- 3C-CSi (F-43m), zinc on the silicon site, 3C phase, defect charge 0, total spin 1, near-C3v symmetry: DD-PBE0 on HSE06 geometries (remark: such values missed their lab check; not corrected for spin contamination) spin-spin contribution to the zero-field splitting D 1818 MHz, spin-spin ZFS parameter abs(ESS) 0.00 MHz
- monoclinic HfO2 (P21/c), defect pair of calcium on the hafnium site and nitrogen on the oxygen site, charge state +1, S = 1, O site with 3 Hf neighbors at 2.08 Å on average, approximate C1 symmetry: HSE06 (remark: such values missed their lab check; not corrected for spin contamination) spin-spin contribution to the zero-field splitting D 37522 MHz, spin-spin ZFS parameter abs(ESS) 174 MHz
- alpha-Al2O3, defect pair of carbon on the oxygen site and carbon on the oxygen site, charge state 0, total spin 1, approximate point group C1: r2SCAN on HSE06 geometries (remark: such values missed their lab check; not corrected for spin contamination; values under 150 MHz may be the supercell's) spin-spin contribution to the zero-field splitting D 8491 MHz, spin-spin ZFS parameter abs(ESS) 77 MHz